* Zr3Te2 (I4/mmm, tetragonal): r²SCAN+rVV10 mean Bader charge (Zr) 0.75 e, mean Bader charge (Te) -1.12 e
* Sc8C3NS3 (R-3m, rhombohedral): r2SCAN meta-GGA mean Bader charge (Sc) 1.68 e, mean Bader charge (C) -2.24 e, mean Bader charge (N) -1.91 e, mean Bader charge (S) -1.49 e
* Sr3Zn4Ge4 (Immm): r2SCAN meta-GGA mean Bader charge (Sr) 1.33 e, mean Bader charge (Zn) 0.05 e, mean Bader charge (Ge) -1.04 e
* ZrCu3Ge2 (C2/m, monoclinic): r2SCAN meta-GGA mean Bader charge (Zr) 1.57 e, mean Bader charge (Cu) -0.07 e, mean Bader charge (Ge) -0.68 e